Computed values

Compound, Space group, System, Theory, Remark, Result
Sc5Ga2N7 (scandium gallium nitride), C2/m, "V_{Ga}[0], 42-atom cell", mBEEF, -, calculated widest band gap in the vicinity of the Fermi level 1.542 eV; calculated HOMO-LUMO gap 0.000 eV
Zr5In3 intermetallic, P63/mcm, "In_{Zr}[0] (8-fold site), 32-atom cell", LDA, -, DOS within ~0.4 eV of EF 1.018 states/eV per atom
WAl, P4/nmm, "(101) surface, 11.3 Å film", r²SCAN+SOC, -, E_surf 2.96 J/m²
YBiC3N6, R3c, -, PBEsol, -, electron effective mass m* 1.15 m_0
HfSiC2, P-4m2, "Ga_{Si}, 1 in 8", r2SCAN, -, substitution energy E_sub 0.91 eV
In7GaSe8, -, "neutral In vacancy (site 1 of 3) in a sheet, 32-atom cell", r2SCAN, doubtful, WF 5.44 eV
TlBr, P63/mmc, "Hg substituting for Tl, 1 in 18", PBEsol, -, substitution energy E_sub 1.64 eV
CoPt3Ni2, C2/m, "(100) surface, 19.4 Å film", HSE06, -, calculated VBM–CBM gap 0.00 eV
MgLaNO, Pca21, -, r²SCAN+D3(BJ)-ATM, doubtful, electron effective mass m* 1.17 m_0
VCrB2 (vanadium chromium boride), Amm2, "Ti_{V}, 1 in 7", r²SCAN-L, -, DOS within ~0.4 eV of EF 0.515 states/eV per atom
MgMnC2O6, R-3, "N substituting for O, 1 in 18", r2SCAN, -, total magnetization of the cell 14 Bohr magnetons; highest spin moment of any atom 4.430 Bohr magnetons
Ca2AuGa intermetallic, Amm2, "(010) facet, 6.1 Å film", PBEsol, -, DOS within ~0.2 eV of EF 0.796 states/eV per atom
Pd3NiSiGe3, Pm, -, PET-OMat-S (machine-learned potential), -, heat of formation -0.41 eV per atom
cadmium germanium nitride (CdGeN2), I-42d, -, HSE12s, -, calculated widest band gap in the vicinity of the Fermi level 2.301 eV; calculated HOMO-LUMO gap 2.301 eV
Cu2ZnI4 (copper zinc iodide), I-42m, "(101) facet, 10.6 Å film", HSE06, -, mean distance to the closest neighbouring atom 2.574 Å; film thickness t from the outermost nuclear positions 9.682 Å; closest atom–atom distance 2.534 Å
AgInHfS3, Cmcm, "(010) surface, 15.0 Å film", PBEsol, -, E_surf 0.28 J/m²